Computed values

An In atom (with a share of the trapped electrons; neighbours O at 2.17, 2.21, 2.25 and 2.27 Å; nearest metal Ga at 2.74 Å; 1.7 Å from the defect) at an O vacancy (charge 0; the missing O was bonded to 1 In, 1 Ga and 2 Zn; nearest metals In at 1.7 Å, Ga at 1.7 Å, Zn at 2.4 Å, Zn at 2.8 Å and In at 3.6 Å) in non-crystalline InGaZnO4 was studied in LAK on r²SCAN geometries (remark: such values missed their lab check, which had only other elements; a learned potential made the glass), where its QCC C_Q for In-115 equals 150 MHz and its EFG tensor asymmetry equals 0.59.